According to r2SCAN+SOC, rhombohedral Sr4P2BrI (space group R-3m) has a harmonic mean of the directional hole effective masses of 0.869 m_e. At the PBEsol level, rhombohedral scandium orthoaluminate (space group R-3) (remark: doubtful) shows a harmonic mean of the directional hole effective masses of 1.952 m_e. According to PBEsol, orthorhombic Al4PAs2Sb (space group Pmm2) has a harmonic mean of the directional hole effective masses of 0.347 m_e, a Voigt–Reuss–Hill shear modulus of 37.77 GPa, a Hill-averaged Young's modulus of 95.97 GPa, a VRH Poisson's ratio of 0.271 and a theoretical Vickers hardness (Hv, empirical model) of 5.703 GPa. According to PBEsol, cubic Ag3NbS4 (space group P-43m) has a harmonic mean of the directional hole effective masses of 0.708 m_e, a Voigt–Reuss–Hill shear modulus of 14.70 GPa, a Hill-averaged Young's modulus of 37.88 GPa, an elastic modulus C11 of 66.29 GPa and an elastic modulus C12 of 11.58 GPa.